First-principles data

Q: What does PET-OMAD-S (machine-learned potential) give for monoclinic Hg3SnCd2Te6 (space group Cm)?
A: The softest optical mode frequency at q = 0 (negative if unstable) is 28.83 cm-1.

Q: What does LDA give for tetragonal ZnNi2Co (space group P4/mmm)?
A: The softest optical mode frequency at q = 0 (negative if unstable) is 177.2 cm-1.

Q: What does PET-OMat-S (machine-learned potential) give for hexagonal AuSrP (space group P-6m2)?
A: The softest optical mode frequency at q = 0 (negative if unstable) is 42.98 cm-1.

Q: What does PBEsol give for orthorhombic LiTaO3 (lithium tantalate) (space group Cmcm)?
A: The softest optical mode frequency at q = 0 (negative if unstable) is 66.26 cm-1, the mean clamped-ion dielectric constant is 3.263 and the long-wavelength refractive index n_∞ averaged over polarisation directions is 1.806.
When LiTaO3 (R3c) is measured, the electronic permittivity is 4.527 (single crystal, along c, 300 K, polarized infrared reflectivity) and the refractive index is 2.18 (at 633 nm, zero field).

Q: What does MACE-MPA-0 (machine-learned potential) give for tetragonal Ti2Si3C5 (space group I-4m2)?
A: The softest optical mode frequency at q = 0 (negative if unstable) is 107.3 cm-1.

Task: estimate the MACE-MPA-0+D3(BJ) (machine-learned potential) result for rhombohedral GaKC2O6 (space group R-3).
Answer: softest optical mode frequency at q = 0 (negative if unstable) 109.7 cm-1

Task: estimate the PET-MAD-S 1.6+D3(BJ) (machine-learned potential) result for tetragonal AlCd2AgS4 (space group I-42m).
Answer: softest optical mode frequency at q = 0 (negative if unstable) 43.66 cm-1

Q: What does r²SCAN give for hexagonal Au2U (space group P6/mmm) (remark: not the ground state; doubtful: it relaxed to a cell whose proportions differ from the given one's by over 8%)?
A: The softest optical mode frequency at q = 0 (negative if unstable) is 66.65 cm-1.